Computed values

Task: estimate the r2SCAN result for hcp Ru (space group P63/mmc).
Answer: phonon-limited resistivity at 300 K along the best direction in r2SCAN, with any correction for spin-orbit coupling 5.43 μΩ cm